First-principles data

[HSE06] NaRhS2 (R-3m), neutral O interstitial, 28-atom cell: calculated largest eigenvalue gap in the neighborhood of the Fermi level = 2.201 eV, calculated highest occupied to lowest unoccupied eigenvalue gap = 2.201 eV